DFT results

| Formula | Symmetry | System | Functional | Result |
|---|---|---|---|---|
| PtCrTe2 | C2/m, #12 | - | r2SCAN meta-GGA | density 8.81 g/cm3; energy above the lowest-energy combination of other phases 172 meV atom⁻¹; cohesive energy per atom 3.70 eV atom⁻¹; total DOS at the Fermi energy 0.35 per eV per atom |
| Zr2(CN2)N2 | P-3m1 | (10-11) surface | r2SCAN meta-GGA | E_vac − E_VBM 5.6 eV |
| Rb2HgP | R-3m, #166 | - | HSE06 hybrid DFT | computed electronic band gap 1.9 eV |
| BaBi3 | C2/m, #12 | - | r2SCAN+rVV10 | modulus of rigidity 17 GPa; Young's modulus (Y) 43 GPa |
| Fe8AlGe2Si8 | P4/mmm, #123 | - | r2SCAN meta-GGA | computed electronic band gap 0.0 eV |
| LiSi2N3 | Cc, #9 | (31-1) face | r2SCAN meta-GGA | surface energy 2.4 J/m² |
| In2W2O5 | P21, #4 | - | r2SCAN meta-GGA | computed electronic band gap 0.0 eV |
| CoNi2Zn | Fm-3m, #225 | double counting: fixed, bands: r2scan, kelvin: 600 | r2SCAN+DMFT at 600 K with a fixed double counting, paramagnetic | energy gap from paramagnetic DMFT 0.0 eV; maximum persistent local moment μ_loc (one Cartesian component, paramagnetic DMFT) 1.36 Bohr magnetons; maximum root-mean-square z component of the instantaneous local moment in DMFT 1.72 Bohr magnetons |